Calculated properties

crystal & case & functional & remark & result \\
\hline
clean GaN(10-10) & etch step Cl2(g) → Cl (on 1 Ga and 1 N) + Cl (on 1 Ga) (Cl2 breaking its Cl-Cl bond), 0.99 nm² supercell & HSE06-D3(BJ)//r2SCAN+rVV10 & not checked against measurements & E$_{product}$ − E$_{reactants}$ for the same dissociation (reactants separated, product the lowest in energy found and possibly bonded otherwise than written) -3.28 eV \\
clean In$_{0.5}$Ga$_{0.5}$As(110) surface & etch step *AsH + HF(g) → F (on 1 Ga) + *AsH-H (HF splitting its H-F bond; once the site has reacted with 1 HF), cell area 1.46 nm² & r2SCAN+rVV10 & not checked against measurements; other bonds change too; the alloy is an ordered stand-in & ΔE$_{min}$ of the same dissociation, separated reactants → lowest product found, any bonding -0.74 eV \\